Computed values

| crystal | symmetry | case | theory | remark | principal value of A(⁶⁹Ga) closest to zero [MHz] | ⁶⁹Ga principal hyperfine coupling constant (second largest in magnitude) [MHz] | ⁶⁹Ga A-tensor eigenvalue of largest magnitude [MHz] |
|---|---|---|---|---|---|---|---|
| wurtzite GaN | P63mc | Mg on Ga's site, charge 0, spin 1/2, about C1 symmetry, nucleus: Ga with 4 N at 1.91 to 1.96 Å, 1.91 Å from the atom with the most spin, mean of 2 alike, the lower in isotropic coupling's size of 2 such | hybrid DFT (HSE06) | may not be the lowest state of this charge; the cell is far too small for this state; the isotropic part lacks core polarization | -27.9 | -28.9 | -30.4 |